Crystal & Space group & Case & Theory & Remark & Result \\
\hline
Al3Mo & P63/mmc & - & MACE-MPA-0 (machine-learned potential) & - & VRH shear modulus G 26.18 GPa; E_VRH 74.72 GPa; c11 246.0 GPa; c12 226.6 GPa; c13 90.73 GPa; c33 256.6 GPa \\
RePtSe2Te2 & P-3m1 & - & r2SCAN+rVV10 & - & magnetic moment 0.27 μB per atom \\
Zn2Pd2AgAu2 & C2/m & - & DFT (PBEsol) & without LO-TO splitting & maximum zone-center phonon frequency (no LO-TO splitting) 210 cm^-1 \\
LiP3O8 & C2/m & - & mBEEF & - & hole effective mass (harmonic mean over directions) 1.934 m0 \\
C6H10N2O4 & Ibam & external pressure of 4 GPa & HSE06+D3 & - & calculated minimum direct band gap 2.397 eV \\
Al2CdO4 & Imma & (001) plane strained biaxially by +3% & r2SCAN meta-GGA & - & hole effective mass (harmonic mean over directions) 1.099 m0; E(ε) − E(0) 15.06 meV atom⁻¹; average in-plane stress (σxx + σyy)/2 (tensile > 0) 7.245 GPa \\
FeAc2NaO6 & Fm-3m & - & r2SCAN+rVV10 & not the ground state; doubtful & hole effective mass (harmonic mean over directions) 2.426 m0 \\
NiPtZr2Si4 & Cmc21 & (001) plane strained biaxially by +2.25% & r2SCAN meta-GGA & - & cell volume per atom 16.2 Å³/atom \\
WVNbTaTe8 & Cm & (100) in-plane biaxial strain of +4.5%, no out-of-plane cell relaxation & DFT-LDA & - & average DOS within approximately ±0.4 eV of the Fermi level 0.641 states/eV per atom; degree of spin polarisation around EF -7.34 %; largest atomic spin magnetic moment 1.322 μ_B \\
C8H5NiS5 & P21 & at 3 GPa & r2SCAN+rVV10 & - & largest atomic spin magnetic moment 0.452 μ_B \\
H4NiO2F2 & C2/m & - & rev-vdW-DF2 & - & magnetic moment 0.22 μB per atom \\
Lu3In5 & Cmmm & on the lattice of Sc3In5 & r2SCAN meta-GGA & - & average DOS within approximately ±0.2 eV of the Fermi level 0.412 states/eV per atom; VRH shear modulus G 44.52 GPa; E_VRH 114.2 GPa; VRH Poisson's ratio 0.283; longitudinal sound speed in the polycrystalline material 3.809 km/s; isotropic aggregate VS 2.096 km/s \\
SnAu2BaSeS3 & P1 & - & HISS & - & cell volume per atom 27.6 Å³/atom \\
InNF & C2/m & - & DFT-LDA & - & hole effective mass (harmonic mean over directions) 1.567 m0 \\
Ru7W6 & R-3m & - & PET-OMat-S (machine-learned potential) & - & K0 282 GPa \\
Mo3HfC2N2 & C2/m & - & HISS & - & calculated Eg 0.00 eV \\
GaLi3H6 & C2/m & - & r2SCAN meta-GGA & - & E_form -0.20 eV atom⁻¹ \\
Mn2InN & P63/mmc & - & PBEsol+SOC & not the ground state & average DOS within approximately ±0.2 eV of the Fermi level 0.876 states/eV per atom; largest atomic spin magnetic moment 1.711 μ_B; largest single-atom μ_orb (magnitude) 0.005 μ_B \\
Fe3Co4Pd & Pm & +1.5% biaxial strain in the (001) plane & DFT-LDA & - & magnetic moment 1.85 μB per atom \\
HfZnN2 & P3m1 & - & SCAN+rVV10 & - & cell volume per atom 11.8 Å³/atom \\
Rb4ZnCdPbSn & Cm & - & r2SCAN meta-GGA & - & hole effective mass (harmonic mean over directions) 0.992 m0 \\
BiCuBaS3 & P21/m & ε = +1.5% along [010], all other strain components zero & DFT (PBEsol) & - & CBM effective mass 0.38 m0 \\
Ru6AgPt & P2/m & - & DFT (PBEsol) & - & K0 288 GPa \\
thiourea (CH4N2S) phase VI & - & - & HSE06+D3 & - & calculated minimum direct band gap 4.727 eV; hole effective mass (harmonic mean over directions) 2.288 m0 \\